Simulation summary

Crystal	Space group	Case	Functional	Remark	Result
native oxide of Co metal (wurtzite CoO(0001) model, 5.7 bridging OH groups per nm²)	-	reaction SiMe3(NMe2) → SiMe3* + NMe2* (SiMe3(NMe2) = (dimethylamino)trimethylsilane), lateral cell area 1.40 nm², under 10 Pa of gas	transition-state theory on HSE06-D3(BJ)//r²SCAN+rVV10	r2SCAN+rVV10 missed its lab check on sticking probabilities; a higher saddle may lie on the way; no saddle was found; the product can fall back, so it assumes a further step that takes 1 s; with estimated vibrations	log10(r_net / s⁻¹) per site at 150 °C, competing reactions neglected -5.5; log10(r_net / s⁻¹) per site at 250 °C, competing reactions neglected -7.2; log10(r_net / s⁻¹) per site at 350 °C, competing reactions neglected -8.3; log10(r_net / s⁻¹) per site at 450 °C, competing reactions neglected -9.1
Cl-terminated m-HfO₂(1̄11) (9.2 Cl nm⁻²)	-	reaction Hf* + 4 Cl* + 3 CH3OH(g) → Hf vacancy + HfCl(OCH3)3(g) + 3 HCl(g) at a top Hf atom (originally bonded to 4 O and 3 Cl), surface area of 1.31 nm² per cell	rev-vdW-DF2//r²SCAN+rVV10	r2SCAN+rVV10 missed its lab check on which materials etch; includes the strain of a crowded layer; may include a rearrangement of the surface	overall reaction energy, normalised to the number of atoms removed 1.27 eV
orthorhombic Mo₂BC	Cmcm, #63	structure optimized with r2SCAN, axes chosen so that b > a > c	LAK + Boltzmann transport with a constant mean free path	the same calculation in r2SCAN missed its lab check; the lattice has imaginary phonons at 295 K in one or more functionals; so anisotropic that a polycrystal's value can lie far from the mean	effective carrier density derived from the magnitude of the averaged Hall coefficient at 295 K 3.26 ×10²² cm⁻³; μ_Hall/ℓ (T = 295 K, MFP ℓ in nm) 1.72 cm² V⁻¹ s⁻¹
C49 HfSi₂	-	(100) surface orientation, [001] transport direction, no grain boundaries, purely diffuse surface scattering	r²SCAN + a Boltzmann size-effect model	not checked against measurements; its bulk resistivity comes from a calculation that missed its lab check	resistivity of a 5 nm wide square wire at 295 K 39.9 μΩ-cm; resistivity of a 10 nm wide square wire at 295 K 25.9 μΩ-cm; resistivity of a 20 nm wide square wire at 295 K 18.6 μΩ-cm
W	Im-3m	free-standing 1.12 nm thick (110) film, 5 atomic layers	DFT-r2SCAN	not checked against measurements	energy per atom relative to the bulk crystal at 0 K 0.631 eV/atom; excess energy normalized by the nominal surface area at 0 K 3.55 J m-2
Si(001)-2x1 with a chemisorbed H layer	-	band of the Si-H stretch of SiH2 bonded to two Si (4 modes per cell) at the reacting site before the step H* + H* → H2(g) (with one atom from each of two neighbouring top atoms that aren't dimerised (SiH-H and SiH-H); each site atom also has an outer H), in-plane cell area of 2.4 nm²	DFT-PBEsol	not checked against measurements	absolute IR intensity A per cell (E-field perpendicular to the surface) 21 km/mol
reaction RuCl₂Br⁺(g) → RuClBr⁺(g) + Cl(g)	-	-	ωB97M-V//ωB97X-D3(BJ)	not checked against measurements; a ground state's spin is unsure	dissociation energy at 0 K 2.38 eV
the reaction NH3* → NH2* + H* on Ir(111) precovered with 7.8 NH per nm²	-	1.03 nm² cell	rev-vdW-DF2	-	length of the breaking N-H bond in the transition state 1.65 Å; imaginary frequency of the transition state (magnitude, rigid slab) 363 cm⁻¹; q_Bader(ads) at the TS -0.20 e; zero-point vibrational energy correction to the forward reaction barrier -0.19 eV
second transition state in the aqueous cleavage of the Hf-O bond of Hf(OH)3-OSi(OH)3 (a cluster model of a silicate of Hf) by H3PO4	-	3 further explicit waters, etchant at 1 mol/L, a path on which the metal first binds the new group; at this point: H transfer	B3LYP-D4/C-PCM	-	Hf–O(leaving group) distance 2.224 Å; unsigned wavenumber of the imaginary mode 756 cm⁻¹
reaction Ru(dmpd)2* → Ru(CH3C(CH)CHC(CH2)CH3)(dmpd)* + H* on Ru(0001) precovered with 5.0 H per nm²	-	1.59 nm² cell, dmpd: 2,4-dimethylpentadienyl	harmonic transition-state theory on r²SCAN+rVV10//rev-vdW-DF2	the same calculation in rev-vdW-DF2 missed its lab check on clean surfaces' barriers; the search may have missed a lower arrangement of the layer; the barrier may be too low, as DFT didn't follow the whole path; no saddle, as the path falls straight to the products; may be too fast, as any rise to the separated fragments isn't counted	decadic logarithm of the forward rate coefficient in s⁻¹ at 200 °C 13.0; decadic logarithm of the forward rate coefficient in s⁻¹ at 300 °C 13.1; decadic logarithm of the forward rate coefficient in s⁻¹ at 400 °C 13.1
La2Ir3Ge5	Ibam	r2SCAN structure, axes c < a < b	r²SCAN + spin-orbit coupling	-	specific Sharvin conductance, (001) plane 0.186 ×10¹⁵ S/m²; specific Sharvin conductance, (100) plane 0.162 ×10¹⁵ S/m²; specific Sharvin conductance, (010) plane 0.170 ×10¹⁵ S/m²; specific Sharvin conductance, (110) plane 0.176 ×10¹⁵ S/m²; specific Sharvin conductance, (101) plane 0.180 ×10¹⁵ S/m²; specific Sharvin conductance, (011) plane 0.189 ×10¹⁵ S/m²
low-density a-SiO₂	-	one H2 molecule, lowest-energy interstitial site of one cell, centre 3.05 Å from the nearest pristine host atom, shortest contact with the host H···O 2.75 Å	rev-vdW-DF2 on r²SCAN+rVV10 geometries	not checked against measurements; the glass is a bond-switching model	incorporation energy relative to the isolated gas species (negative if bound) -0.12 eV
a-InGaZnO (In:Ga:Zn = 5:1:3)	-	H atom (neighbours In at 1.76 Å (which has 5 O), Ga at 2.04 Å (4 O); nearest O at 2.49 and 2.54 Å) at interstitial H (charge -1; as H on metal; nearest metals In at 1.8 Å, Ga at 2.0 Å, Ga at 2.6 Å, Zn at 2.8 Å and In at 3.4 Å)	LAK on r²SCAN geometries	such values missed their lab check, which had only other elements; a learned potential made the glass; usually not the lowest form at this charge	²H quadrupole coupling constant C_Q 0.066 MHz; EFG asymmetry parameter η 0.21
monoclinic ordered Hf₀.₅Zr₀.₅O₂	Pc, #7	carbon substitutional on oxygen, polar orthorhombic phase, Hf and Zr in alternate (001) planes, charge -1, spin 1/2, on the O site with 2 Hf and 2 Zr at a mean 2.19 Å, about C1 symmetry, nucleus: Zr with 6 O at 2.04 to 2.32 Å and 1 C at 2.19 Å, 2.19 Å from the atom with the most spin	DFT-HSE06	this charge is never the stable one; the isotropic part is numerically unsure by about 3 MHz; the isotropic part lacks core polarization	a_iso(⁹¹Zr) -43.6 MHz
gaseous MoCl5(NHMe2)	-	name: pentachloro(dimethylamine)molybdenum	ωB97X-D3(BJ)	-	maximum Hirshfeld spin population on a single Cl atom 0.05; Hirshfeld spin population on the dimethylamine ligand 0
the reaction NHNH* → NHN* + H* on Cu(111)	-	-	harmonic transition-state theory on RPBE//rev-vdW-DF2	-	decadic logarithm of the forward rate coefficient in s⁻¹ at 200 °C 2.7; decadic logarithm of the forward rate coefficient in s⁻¹ at 300 °C 4.6; decadic logarithm of the forward rate coefficient in s⁻¹ at 400 °C 5.9; log10 kb (s⁻¹ per site, unit coverages) at 300 °C 4.4; log₁₀ of the surface reaction probability per collision from the gas phase at 300 °C -11.8
clean AlN(10-10)	-	band of the N-N stretch of NH bonded to Al and N (mixed with the skeletal bend at Al bonded to four N; one mode per cell) at the reacting site after the step N2H4(g) → N2H3* + H* (at two bonded surface atoms (bare Al and bare N)), in-plane cell area of 1.2 nm²	DFT-PBEsol	the product may have lower forms	wave number (harmonic) 954 cm⁻¹
Si-H oxidation of SiHF₂-H by HO₂⁻(aq)	-	1 M etchant, +3 explicit H2O, multi-step oxidation	LC-ωPBE-D3(BJ)/SMD//B3LYP-D4	this method missed its lab check; in ωB97M-V/SMD it lies below a neighboring minimum, so is no barrier from that side	relative Gibbs energy of TS2 (2 H transfers, 25 °C, separated reactants = 0) 1.0 kJ/mol
wurtzite AlN with 8.33% Mg and 8.33% Zr on the cation sublattice	-	zero stress, single Al₄₀Mg₄Zr₄N₄₈ SQS, homogeneous polarization switching via the nonpolar h-BN-like phase	HSE06 on r²SCAN+rVV10 geometries	not checked against measurements	ferroelectric switching energy barrier 149.8 meV per formula unit
aqueous cleavage of the Zr-O bond of Zr(OH)3-OSi(OH)3 (a cluster model of a silicate of Zr) by acid hydrolysis with H3O⁺	-	explicit solvation by 3 extra waters, 1 molar etchant, hydrolytic mechanism	ωB97M-V/C-PCM//B3LYP-D4	this method missed its lab check; the change with temperature is unreliable; the metal has fewer neighbors than in many solids, so may react far more easily than its film; the metal may hold too few waters; ωB97M-V's barriers on metals are below measured ones; forms with a further bridge, which can be much lower, were left out	common logarithm of the transition-state theory (TST) rate per bond per second in 1 molar etchant at 80 °C 0.0; common logarithm of the transition-state theory (TST) rate per bond per second in 1 molar etchant at 160 °C 2.1
reaction Co(Me-amd)2(g) + Al(C2H5)3(g) → CoAl(s) + 2 CH3CN(g) + 4 C2H4(g) + 2 HCN(g) + 9/2 H2(g)	-	Me-amd: N,N'-dimethylacetamidinate	r²SCAN+rVV10//rev-vdW-DF2	this method missed its lab check, putting depositions too far uphill	reaction energy (electronic) 7.51 eV; Gibbs reaction energy at 200 °C, all gases at 1 bar each -0.60 eV; Gibbs reaction energy at 300 °C, all gases at 1 bar each -1.99 eV; Gibbs reaction energy at 400 °C, all gases at 1 bar each -3.39 eV
amorphous InGaZnO₄	-	Zn atom (neighbours O at 1.94, 1.97 and 2.06 Å; nearest metal Zn at 3.19 Å; 1.72 Å from the defect) at an O vacancy (charge +2; the missing O was bonded to 3 In and 1 Zn; nearest metals Zn at 1.7 Å, In at 2.2 Å, In at 2.3 Å, Ga at 3.1 Å and Ga at 3.3 Å)	HSE06 ΔSCF on r²SCAN geometries	not checked against measurements; a learned potential made the glass; includes a lasting rearrangement of the glass; without the cell's charged background, about 0.2 eV higher per unit of positive charge	XPS chemical shift ΔEb of the Zn 2p level relative to its mean in the defect-free film 1.20 eV
Al2O3	R-3c	corundum-type structure, in compression along [10-10], other stresses relaxed	DFT-PBEsol	past the first instability in r2SCAN	σ_true (compression positive) at compressive strain ε = 20% 125.5 GPa; σ_true (compression positive) at compressive strain ε = 22% 145.2 GPa; σ_true (compression positive) at compressive strain ε = 24% 167.4 GPa; σ_true (compression positive) at compressive strain ε = 25% 176.3 GPa
the reaction SiClF2* → SiClF* + F* on Si-terminated C49-TiSi2(021) (axes a < c < b)	-	-	harmonic transition-state theory on r²SCAN+rVV10//rev-vdW-DF2	the same calculation in rev-vdW-DF2 missed its lab check on barriers	decadic logarithm of the forward rate coefficient in s⁻¹ at 200 °C 4.2; decadic logarithm of the forward rate coefficient in s⁻¹ at 300 °C 5.7; decadic logarithm of the forward rate coefficient in s⁻¹ at 400 °C 6.7; log10 kb (s⁻¹ per site, unit coverages) at 300 °C 5.7
Ge(100)-(2×1) with coadsorbed OH and H (one pair per dimer, all OH along one edge of the dimer row)	-	band of the antisymmetric Mo-O stretch of O bonded to Mo (mixed with the bend of OH bonded to Ge; one mode per cell) at the reacting site after the step O-H* + MoO2Cl2 → O-MoO2Cl* + HCl, in-plane cell area of 1.3 nm²	DFT-PBEsol	not checked against measurements; the product may have lower forms	absolute IR intensity A per cell (E-field perpendicular to the surface) 100 km/mol
4H-SiC	P63mc	Fe on C's site, 4H polytype, quasi-cubic (k) C site, neutral, Fe relaxed off the site, like an interstitial beside a vacancy, averaged over directions	r²SCAN + T-matrix and Boltzmann transport	this method missed its lab check	defect density threshold for 10% suppression of κph at room temperature 1.8e+18 cm^-3; defect density threshold for 50% suppression of κph at room temperature 3.6e+19 cm^-3
cubic ordered In₀.₇₅Al₀.₂₅As	P4̄3m, #215	phosphorus substitutional on aluminum, alloy with an ordered atomic arrangement	DFT-HSE06	-	most positive stable charge 2 e; minimum stable charge state 0.00 e
gas-phase dissociative ionization e⁻ + TeCl(NHMe) → TeCl + NHMe⁺ (rearranged) + 2 e⁻	-	-	ωB97M-V//ωB97X-D3(BJ)	not checked against measurements	thermochemical threshold Eth(0 K) 8.08 eV
(101̄0)-oriented 180° domain wall in GaN with the wurtzite structure	-	IDB* zigzag inversion domain boundary, -2% biaxial strain perpendicular to the c axis	LDA on r²SCAN+rVV10 geometries	not checked against measurements	domain wall formation energy per unit area 391.9 mJ/m²; domain-wall sideways-motion barrier per unit area (entire wall advancing one step) 675.3 mJ/m²
2×1 reconstruction of the Si₀.₅Ge₀.₅ (100) surface terminated with one hydrogen per dimerized atom	-	reaction PCl3 → PCl2* + Cl* (opening one of the surface's Si-Ge bonds), A = 1.22 nm² per cell	optB88-vdW//r²SCAN+rVV10	r2SCAN+rVV10 missed its lab check on barriers; a lower path may exist; one random arrangement of the alloy	ETS − EIS, with the adsorbed state as initial state (IS) 1.33 eV; TS energy relative to separated reactants 0.89 eV
2H-WSe₂	-	chromium interstitial defect, under the most favourable growth conditions for the dopant, Δμ_Cr = -0.73 eV relative to the elemental phase	r²SCAN+rVV10 with HSE06 band edges	a lower state may be missing; not checked against measurements	E_f(q = +2, EF = E_VBM) 1.88 eV; E_f(q = +1, EF = E_VBM) 1.93 eV; formation energy ΔEf with the Fermi level at the center of the bandgap 2.69 eV
the gas-phase dissociative ionization e⁻ + HCOOMe → OCH3⁺ (rearranged) + HCO + 2 e⁻	-	parent molecule: methyl formate	r²SCAN-D4//ωB97X-D3(BJ)	-	thermochemical threshold Eth(0 K) 11.49 eV